* diffusion of the B interstitial or interstitialcy along the Σ19 (331)[1-10] symmetric tilt grain boundary in diamond-cubic Si, charge 0: r²SCAN (remark: not checked against measurements; a filled level lies in the conduction band, so the defect's own charge may not be the cell's) minimum migration barrier over directions, relative to the bulk value 0.77 eV, migration barrier in the easiest direction minus the bulk's, plus the segregation energy -0.25 eV
* diffusion of the pair of substitutional Si and a vacancy on Ni sites along the Σ7 (321)[-111] symmetric tilt grain boundary in CsCl-type NiAl: RPBE (remark: not checked against measurements; a path might leave an antisite behind; the defect's lowest form includes an antisite, and might come apart) minimum migration barrier over directions, relative to the bulk value -0.33 eV, migration barrier in the easiest direction minus the bulk's, plus the segregation energy -1.47 eV
* diffusion of the pair of substitutional Mo and a vacancy on Si sites along the Σ11 (113)[1-10] symmetric tilt grain boundary in fluorite NiSi2: GGA-PBEsol (remark: not checked against measurements; not relaxed in its magnetic state) minimum migration barrier over directions, relative to the bulk value -0.21 eV, migration barrier in the easiest direction minus the bulk's, plus the segregation energy -0.73 eV